TaY2LiO6 [No. 14] by HSE06 -> ΔEf -3.26 eV atom⁻¹